Calculated properties

PBEsol on rescaled r2SCAN geometries gives a free-standing wire, 1.09 nm across and running along [100], of tetragonal diplatinum silicide [I4/mmm] (24 atoms per repeat, as Pt16Si8, 300 K, current along the wire) (remark: not checked against measurements) a Sharvin conductance at a Fermi-level offset of -0.2 eV of 6.96 G₀, a Sharvin conductance at a Fermi-level offset of -0.1 eV of 7.50 G₀, a Sharvin conductance at a Fermi-level offset of +0.1 eV of 5.84 G₀ and a Sharvin conductance at a Fermi-level offset of +0.2 eV of 5.02 G₀.
PBEsol on rescaled r2SCAN geometries predicts that a free-standing wire, 0.94 nm across and running along [111], of cubic osmium monosilicide [Pm-3m] (28 atoms per repeat, as Os14Si14, 300 K, current along the wire) (remark: not checked against measurements) has a Sharvin conductance at a Fermi-level offset of -0.2 eV of 6.91 G₀, a Sharvin conductance at a Fermi-level offset of -0.1 eV of 7.37 G₀, a Sharvin conductance at a Fermi-level offset of +0.1 eV of 5.63 G₀ and a Sharvin conductance at a Fermi-level offset of +0.2 eV of 4.12 G₀.
PBEsol + non-self-consistent spin-orbit coupling on rescaled r2SCAN geometries predicts that a free-standing wire, 1.18 nm across and running along [2-1-10], of hexagonal niobium disilicide [P6222] (36 atoms per repeat, as Nb12Si24, 300 K, current along the wire) (remark: not checked against measurements; partly reconstructed from the ideal cut; functionals differ widely on its moments; its moments gain little, and may vanish with more k-points; run without spin, though it may be magnetic) has a Sharvin conductance at a Fermi-level offset of -0.2 eV of 2.45 G₀, a Sharvin conductance at a Fermi-level offset of -0.1 eV of 1.78 G₀, a Sharvin conductance at a Fermi-level offset of +0.1 eV of 2.30 G₀ and a Sharvin conductance at a Fermi-level offset of +0.2 eV of 2.20 G₀.
RPBE on rescaled r2SCAN geometries gives a free-standing wire, 1.24 nm across and running along [0001], of hexagonal palladium silicide [P-62m] (30 atoms per repeat, as Pd20Si10, 300 K, current along the wire) (remark: not checked against measurements) a Sharvin conductance at a Fermi-level offset of -0.2 eV of 7.94 G₀, a Sharvin conductance at a Fermi-level offset of -0.1 eV of 7.03 G₀, a Sharvin conductance at a Fermi-level offset of +0.1 eV of 4.42 G₀ and a Sharvin conductance at a Fermi-level offset of +0.2 eV of 4.92 G₀.
PBEsol on rescaled r2SCAN geometries predicts that a free-standing wire, 1.57 nm across and running along [110], of tetragonal tantalum phosphide [I41md] (58 atoms per repeat, as Ta29P29, 300 K, current along the wire) (remark: not checked against measurements; partly reconstructed from the ideal cut) has a ballistic conductance of 5.41 G₀, a ballistic Landauer conductance per cross-sectional area G/A of 0.218 ×10¹⁵ S/m², a ballistic G/A as a fraction of the bulk value of 4.02, a conductivity normalised by its bulk value at the same constant τ of 1.41 and a majority-spin fraction of the ballistic conductance of 51 %.
r2SCAN gives a free-standing wire, 1.86 nm across and running along [2-1-10], of hexagonal tungsten carbide [P-6m2] (76 atoms per repeat, as W38C38, 300 K, current along the wire) (remark: not checked against measurements; magnetic here, unlike the bulk, perhaps spuriously) a ballistic conductance of 16.8 G₀, a ballistic Landauer conductance per cross-sectional area G/A of 0.478 ×10¹⁵ S/m², a ballistic G/A as a fraction of the bulk value of 1.81, a conductivity normalised by its bulk value at the same constant τ of 1.39 and a majority-spin fraction of the ballistic conductance of 52 %.
RPBE on rescaled r2SCAN geometries predicts that a free-standing wire, 0.63 nm across and running along [100], of tetragonal Al3 Os2 [I4/mmm] (7 atoms per repeat, as Al4Os3, 300 K, current along the wire) (remark: not checked against measurements; functionals differ widely on its moments; very sensitive to the Fermi level) has a ballistic conductance of 2.81 G₀, a ballistic Landauer conductance per cross-sectional area G/A of 0.690 ×10¹⁵ S/m², a ballistic G/A as a fraction of the bulk value of 1.28, a conductivity normalised by its bulk value at the same constant τ of 0.582 and a majority-spin fraction of the ballistic conductance of 50 %.
RPBE on rescaled r2SCAN geometries gives a free-standing wire, 0.56 nm across and running along [2-1-10], of trigonal Al3 Cu2 [P-3m1] (7 atoms per repeat, as Al4Cu3, 300 K, current along the wire) (remark: not checked against measurements) a Sharvin conductance at a Fermi-level offset of -0.2 eV of 2.38 G₀, a Sharvin conductance at a Fermi-level offset of -0.1 eV of 2.28 G₀, a Sharvin conductance at a Fermi-level offset of +0.1 eV of 2.12 G₀ and a Sharvin conductance at a Fermi-level offset of +0.2 eV of 2.23 G₀.